| crystal | symmetry | functional | result |
|---|---|---|---|
| YPd3Cu8 | P3m1 | r²SCAN | 4d orbital population per Y atom (occupied states) 2.3; normalized first moment of the occupied Y 4d projected density of states about E_F -3.10 eV; 4d orbital population per Pd atom (occupied states) 9.4; normalized first moment of the occupied Pd 4d projected density of states about E_F -2.65 eV; 3d orbital population per Cu atom (occupied states) 9.8; normalized first moment of the occupied Cu 3d projected density of states about E_F -2.99 eV |
| Ca2AgSbO6 | P2_1/m | r²SCAN | 2p orbital population per O atom (occupied states) 5.1; VBM-referenced center of mass of the occupied O 2p partial DOS -1.82 eV |
| Sr2P4O12·6H2O | P-1 | r²SCAN | 1s orbital population per H atom (occupied states) 0.4; VBM-referenced center of mass of the occupied H 1s partial DOS -6.05 eV; 3p orbital population per P atom (occupied states) 1.1; VBM-referenced center of mass of the occupied P 3p partial DOS -5.23 eV; 2p orbital population per O atom (occupied states) 5.0; VBM-referenced center of mass of the occupied O 2p partial DOS -2.64 eV |
| Y3Ni7Pd2 | R-3m | r²SCAN | 4d orbital population per Y atom (occupied states) 2.2; normalized first moment of the occupied Y 4d projected density of states about E_F -2.66 eV; 3d orbital population per Ni atom (occupied states) 8.9; normalized first moment of the occupied Ni 3d projected density of states about E_F -1.82 eV; 4d orbital population per Pd atom (occupied states) 9.3; normalized first moment of the occupied Pd 4d projected density of states about E_F -3.36 eV |
| KInSiSe3 | P-1 | r2SCAN+rVV10 | 4p orbital population per Se atom (occupied states) 4.6; VBM-referenced center of mass of the occupied Se 4p partial DOS -2.97 eV |
| TiPdIn2 | Cmcm | r²SCAN | 5p orbital population per In atom (occupied states) 2.3; normalized first moment of the occupied In 5p projected density of states about E_F -3.22 eV |
| ErAu | Pm-3m | r²SCAN | 5d orbital population per Er atom (occupied states) 2.2; normalized first moment of the occupied Er 5d projected density of states about E_F -2.84 eV; 5d orbital population per Au atom (occupied states) 9.6; normalized first moment of the occupied Au 5d projected density of states about E_F -5.18 eV |
| Na2CaUO4 | P2/m | r2SCAN+U | 6d orbital population per U atom (occupied states) 1.6; VBM-referenced center of mass of the occupied U 6d partial DOS -5.04 eV; 5f orbital population per U atom (occupied states) 2.8; VBM-referenced center of mass of the occupied U 5f partial DOS -1.44 eV; 2p orbital population per O atom (occupied states) 5.0; VBM-referenced center of mass of the occupied O 2p partial DOS -4.23 eV |
| Cs3CuSn4 | Pmmn | r²SCAN | 5p orbital population per Cs atom (occupied states) 6.0; VBM-referenced center of mass of the occupied Cs 5p partial DOS -9.61 eV; 3d orbital population per Cu atom (occupied states) 9.8; VBM-referenced center of mass of the occupied Cu 3d partial DOS -2.19 eV; 5s orbital population per Sn atom (occupied states) 1.6; VBM-referenced center of mass of the occupied Sn 5s partial DOS -6.07 eV |
| Y2Sc2C3 | C2/m | r²SCAN | 4d orbital population per Y atom (occupied states) 1.8; 3d orbital population per Sc atom (occupied states) 1.6; 2p orbital population per C atom (occupied states) 3.5; normalized first moment of the occupied C 2p projected density of states about E_F -1.43 eV |
| C20H12N4NiS8 | P-1 | r2SCAN+rVV10 | 1s orbital population per H atom (occupied states) 0.7; normalized first moment of the occupied H 1s projected density of states about E_F -5.77 eV; 3p orbital population per S atom (occupied states) 3.9; normalized first moment of the occupied S 3p projected density of states about E_F -4.46 eV |
| AgScCl4 | C2/m | r2SCAN+rVV10 | 4d orbital population per Ag atom (occupied states) 9.9; VBM-referenced center of mass of the occupied Ag 4d partial DOS -1.95 eV; 3d orbital population per Sc atom (occupied states) 1.5; 3p orbital population per Cl atom (occupied states) 5.5; VBM-referenced center of mass of the occupied Cl 3p partial DOS -3.26 eV |
| NaZnSiO3(OH) | P2_12_12_1 | r²SCAN | 2p orbital population per O atom (occupied states) 5.2; VBM-referenced center of mass of the occupied O 2p partial DOS -2.66 eV |
| K3Cr(OH)6 | R-3c | r2SCAN+U | 3p orbital population per K atom (occupied states) 6.0; VBM-referenced center of mass of the occupied K 3p partial DOS -12.36 eV; 3d orbital population per Cr atom (occupied states) 4.0; VBM-referenced center of mass of the occupied Cr 3d partial DOS -1.62 eV; 2p orbital population per O atom (occupied states) 5.1; VBM-referenced center of mass of the occupied O 2p partial DOS -3.09 eV |
| ordered Ba0.5Ca0.5Au | Amm2 | r²SCAN | 5p orbital population per Ba atom (occupied states) 6.0; normalized first moment of the occupied Ba 5p projected density of states about E_F -14.06 eV; 5d orbital population per Au atom (occupied states) 9.8; normalized first moment of the occupied Au 5d projected density of states about E_F -4.72 eV |
| C18H16N2O4 | P-1 | r2SCAN+rVV10 | 2p orbital population per N atom (occupied states) 3.6; VBM-referenced center of mass of the occupied N 2p partial DOS -3.95 eV |